Calculated properties

At the ωB97M-V//r²SCAN+rVV10 level, the reaction SiH2CH3* + H* → SiH2* + CH4(g) (elimination from an adsorbed fragment; the group's CH3 leaves with the other site's H) at the two atoms of one dimer (Si-SiH2CH3 and Si-H) on otherwise hydrogen-terminated Si(001) 2x1 surface (lateral cell area of 2.36 nm²) (remark: not checked against measurements; may be too high, as the path was followed without spin) shows a reaction barrier of 3.06 eV.
According to rev-vdW-DF2//r²SCAN+rVV10, the reaction O-H* + SiMe3Cl + H2O → O-SiMe3* + HCl + H2O (first ligand exchange) on α-cristobalite SiO2(101) with 4.9 single silanols per nm² (1.63 nm² cell) (remark: r2SCAN+rVV10 missed its lab check on barriers) has a transition-state energy relative to the adsorbed state of 1.16 eV, a saddle-point energy relative to the separated reactants of -0.02 eV and an Ea,rev (from an intermediate) of 1.09 eV.